Crystal	Space group	System	Theory	Remark	Isotropic ⁶⁷Zn hyperfine coupling a [MHz]	Axial ⁶⁷Zn hyperfine coupling b (A∥ = a + 2b) [MHz]
wurtzite ZnO	P63mc	Cu on Zn's site, charge +1, spin 1, about C1 symmetry, nucleus: Zn with 4 O at 1.95 to 2.04 Å, 3.27 Å from the atom with the most spin	r²SCAN on HSE06 geometries	the isotropic part lacks core polarization	-4.22	-0.65